[optB88-vdW//rev-vdW-DF2] reaction Ru(EtCp)(dmpd)* → Ru(dmpd)* + (EtCp)* on Ru(10-15) precovered with 5.9 CO per nm², 1.69 nm² cell, dmpd: 2,4-dimethylpentadienyl (remark: the same calculation in rev-vdW-DF2 missed its lab check on clean surfaces' barriers; no saddle was found on the path): top of the proposed energy profile, referenced to the adsorbed reactant = 0.05 eV
[LAK on r2SCAN geometries] Mg-doped Si (Fd-3m, 3.12 at.% substitutional Mg, 1.5×10²¹ cm⁻³), periodic neutral impurities, r2SCAN lattice of the undoped host, spin-orbit coupling neglected (remark: not checked against measurements; its carriers are neither clearly free nor bound): total moment μ_tot per dopant = 0.34 μ_B, magnetic moment of the magnesium atom = 0.01 μ_B, magnetic moment on the neighbours of Mg = 0.08 μ_B
[DD-PBE0 on HSE06 geometries] wurtzite gallium(III) nitride in P6_3mc, No. 186, Be–Mn defect pair (Be_Ga–Mn_Ga), charge state -1, S = 2, approximately Cs symmetry: integrated spin density summed over all Be sites = 0.01 electrons, integrated spin density summed over all Ga sites = 0.10 electrons, integrated spin density summed over all Mn sites = 3.78 electrons, integrated spin density summed over all N sites = 0.10 electrons
[r2SCAN + harmonic transition-state theory] an O vacancy near the interface of HfSiO4 on Si(001), 7.1 Å into the amorphous HfSiO4 from interface 1, the upper (001) face of Si against HfSiO4, total charge +1, reaction: H in the O vacancy → the vacancy + H on a nearby anion (remark: one path at one site in one model; the products have a lower arrangement; only H's modes are counted; no tunnelling; not checked against measurements): reverse H/D kinetic isotope effect at 125 °C = 5.0, reverse H/D kinetic isotope effect at 400 °C = 2.8
[DFT (r2SCAN)] nickel disilicide in Fm-3m, No. 225, (100) face, fluorite (C1) structure, 16.2-Å slab relaxed in the (1×1) cell, d = 1.35 Å at the cut, Si outermost on one side, Ni outermost on the other: work function Φ (on the side cut with Si outermost) = 4.89 eV, work function Φ (on the side cut with Ni outermost) = 4.16 eV
[HISS] baddeleyite-type hafnium dioxide, N–N defect pair (N_O–N_O), 4-fold Hf-coordinated O site (mean distance 2.20 Å) and 4-fold Hf-coordinated O site (mean distance 2.20 Å), total magnetic moment 0 μB for q = 0 and 1 μB for q = -1, metastable configuration for q = 0 (remark: one charge is never the lowest (negative U); a lower electronic state was found; the carrier changes its orbital on the way; the host also self-traps holes; such barriers missed their lab check, and real ones can be far lower): classical activation energy for hole capture at charge -1, from the CC diagram = 0.16 eV, Marcus barrier for hole capture in charge state -1 = 0.01 eV
[ωB97M-V//ωB97X-D3(BJ)] the gas-phase dissociation PdF(acac)⁻ → Pd(acac)⁻ + F, acac: acetylacetonato (remark: not checked against measurements): ΔE_diss(0 K) = 4.91 eV
[r2SCAN ΔSCF on HSE06 geometries] a-Al2O3 on (-201)-oriented β-Ga2O3, Ga atom (bonded to 5 O at 1.81 to 2.09 Å; 2.5 Å from the defect's centre; 0.1 Å into the β-Ga2O3 from the interface) at interstitial H (charge +1; 0.1 Å into the amorphous Al2O3 from the interface) in a stack (remark: atoms' shifts narrowly missed their lab check; one small model of the interface; the glass has partly ordered): shift in Ga 2p binding energy relative to the average Ga 2p line in pristine β-Ga2O3 = 0.98 eV
[r2SCAN+rVV10] a 5-atom In cluster on bare Si(100), with buckled dimers (p(2×2)), lowest flat-lying form (remark: the flat form isn't level): minimum In–In distance within the cluster = 2.88 angstrom, nearest-neighbour distance to surface Si = 2.66 angstrom, net spin magnetization of the cluster by Hirshfeld partitioning = 0.5 μ_B, cluster–substrate binding energy excluding the relaxation of the detached cluster (positive = bound) = 10.55 eV
[DFT (r2SCAN)] IrAl in Pm-3m, No. 221, Pd incorporated on the Ir sublattice (remark: not checked against measurements; the ideal crystal is unstable in this method): heat of solution of palladium (references: bulk Pd and bulk Ir) = 0.58 eV
[optB86b-vdW on r2SCAN geometries] niobium trialuminide in I4/mmm, No. 139, W diffusion by exchange with a vacancy, initial W substitution on the Al sublattice with an Al vacancy, most stable pair places W on a Nb site, chemical-potential bounds set by the pure elements or zero vacancy formation energy, no other compounds considered (remark: the same calculation in r2SCAN missed its lab check; an upper bound; diffusion in real samples may be far faster): diffusion activation energy at the equilibrium vacancy concentration under Nb-rich conditions = 2.16 eV, diffusion activation energy at the equilibrium vacancy concentration under Al-rich conditions = 2.72 eV
[DFT (r2SCAN)] amorphous In-Ga oxide (In:Ga = 1:5), Ga atom (with a share of the trapped electrons; neighbours O at 1.87, 1.91 and 1.96 Å; nearest metal Ga at 2.66 Å; 1.73 Å from the defect) at an O vacancy (charge 0; the missing O was bonded to 1 In and 2 Ga; nearest metals Ga at 1.5 Å, Ga at 1.7 Å, In at 2.2 Å, Ga at 3.5 Å and Ga at 3.6 Å) (remark: a learned potential made the glass): increase in s-electron count within the atomic sphere relative to the same atom without the defect = 0.06
[DFT (r2SCAN)] normal Si-O bond in the near-interface region of SiO2 on the polar faces of 4H-SiC (interface model 4), 1.4 Å into the amorphous SiO2 from interface 1, the Si face, (0001), of 4H-SiC against SiO2, total charge 0, reaction: Si-O + H2O → Si-OH + H-O (remark: one path at one site in one model; only H's modes are counted; not checked against measurements): zero-point energy correction to the forward activation energy, with hydrogen = -0.136 eV, ZPE correction to Ea,fwd with D in place of H = -0.096 eV, zero-point correction to the reverse barrier with hydrogen = -0.131 eV, zero-point correction to the reverse barrier with deuterium = -0.093 eV, ZPE correction to the reaction energy (H) = -0.005 eV, ΔE_ZPE (reaction, D) = -0.003 eV
[DD-PBE0 on HSE06 geometries] 4H-SiC in P63mc, Sc on Si's site next to a vacancy of C, 4H polytype, charge -2, spin 1/2, on the hexagonal site of C and the quasi-cubic site of Si, about Cs symmetry, nucleus: Si with 4 C at 1.88 to 1.89 Å, 5.15 Å from the atom with the most spin, mean of 2 alike (remark: the isotropic part lacks core polarization): A_iso(²⁹Si) = -33.5 MHz, silicon-29 dipolar hyperfine coupling constant (A∥ − A_iso)/2 = -3.37 MHz
[DFT (PBEsol)] tantalum metal in Im-3m, No. 229, He_i at the pure screw dislocation, b = (1/2)⟨111⟩,, slip vector 1/2⟨111⟩, line sense along ⟨111⟩, one defect per 8.5 Å of dislocation length: shortest interatomic distance to He in the bulk crystal = 1.99 angstrom, Löwdin atomic charge on He (bulk) = 0.26 e
[r2SCAN ΔSCF on r2SCAN+rVV10 geometries] adsorbate-free Cu(100), surface Cu atom (bonded to 8 Cu, and to O of the adsorbate; 0.1 Å above the adsorbate-free surface's top heavy atom) beside intact adsorbed H2O, surface concentration Γ = 0.99 nm⁻²: Cu 2p3/2 core-level binding energy relative to EF (calibrated against one experimental peak) = 932.33 eV, Cu 2p3/2 binding energy shift relative to the substrate peak = -0.47 eV, initial-state part of BE(Cu 2p3/2) − BE(substrate Cu 2p3/2) = -0.67 eV, final-state (screening) contribution to the Cu 2p3/2 binding energy shift from the substrate line = 0.20 eV